First-principles data

Crystal, Space group, Functional, Remark, ΔH_mix relative to SiN (Pnnm) and GeN (Pnnm) [meV/atom]
ordered Si0.5Ge0.5N, Pmn2_1, LDA, doubtful: it includes the strain energy of another functional's geometry, -18.56